Computed values

MgCdSn2P4 (I-4) / HISS / average electron effective mass 0.15 m₀